near-interfacial Si_i defect in a SiO$_2$/Si$_3$N$_4$ stack, 2.4 Å into the amorphous Si3N4 from interface 1, bonded to 2 N + 1 O + 1 Si at charge +2, bonded to 2 N + 1 Si at charge -2; HSE06 (remark: one site in one model; shallow levels aren't counted; includes a wider rearrangement of the stack; the defect moves or rebonds away from this site; its depth differs with its charge); thermodynamically stable charge state with E$_F$ at the valence band maximum of amorphous Si$_3$N$_4$ 2 e; stable charge q with the Fermi energy at the amorphous Si$_3$N$_4$ conduction-band edge -2 e